Computed values

formula & space group & case & theory & remark & result \\
\hline
Pd3GaAl5 & P3m1 & - & r²SCAN & - & bandwidth of hyperbolic dispersion 0.00 eV; C* value in CIELAB colour space 41; L* colour parameter 93; a* -8; b* (yellowness/blueness) 41; lowest principal plasma energy 7.83 eV \\
SrZnSb₂ & P4/nmm, #129 & wavelength: 555, thickness: 10 & GGA-PBEsol & - & lowest principal plasma energy 0.77 eV; intermediate principal plasma energy normalized to the largest 1; reflectance (555 nm) 42 %; plasmonic FOM (−Re ε/Im ε) at 555 nm 0.00; L* colour parameter 71; a* -3 \\
Pd5GaAs & P4/mmm & - & r²SCAN & - & flat-surface absorptance averaged over the solar spectrum 36 %; plasmonic FOM (−Re ε/Im ε) at 633 nm 0.30; reflectance (633 nm) 67 %; daylight transmittance at a film thickness of 10 nm 18 %; polarised reflectance contrast ΔR at 633 nm 1 points; intermediate principal plasma energy normalized to the largest 0.89 \\
Rb₂Ti₂O₅ & C2/m, #12 & - & HSE & without LO-TO splitting & ω_max(Γ) 921 cm^-1 \\